At the r2SCAN meta-GGA level, CaLa2Rh (P6_3/mmc) shows a V_zz at the Ca nucleus of 0.19 ×10²¹ V/m², an EFG asymmetry (Ca) of 0.00, a magnitude of the Ca quadrupole coupling constant of 0.190 MHz, a highest nuclear quadrupole resonance frequency of calcium of 0.041 MHz, a V_zz at the La nucleus of -1.68 ×10²¹ V/m² and an EFG asymmetry (La) of 0.00.

According to r2SCAN meta-GGA, Ca4LaZn5 (P4/mmm) has a V_zz at the La nucleus of -3.68 ×10²¹ V/m², an EFG asymmetry (La) of 0.00, a magnitude of the La quadrupole coupling constant of 18.3 MHz and a highest nuclear quadrupole resonance frequency of lanthanum of 3.93 MHz.